Methoxo(methyl)bis(methylcyclopentadienyl)hafnium adsorbed on bare amorphous HfO2 (1.19 nm² cell) was studied in transition-state theory on ωB97M-V//r2SCAN+rVV10 (remark: not checked against measurements; crowded by its periodic images; one patch of a glass that a learned potential made; the adsorbed molecule has a nearly broken bond), where its Arrhenius activation energy of molecular desorption (250 °C) equals 2.99 eV, its log10 of the rate constant of molecular desorption in s⁻¹ (150 °C) equals -15.3, its log10 of the rate constant of molecular desorption in s⁻¹ (250 °C) equals -8.5, its log10 of the rate constant of molecular desorption in s⁻¹ (350 °C) equals -3.8 and its log10 of the rate constant of molecular desorption in s⁻¹ (450 °C) equals -0.5.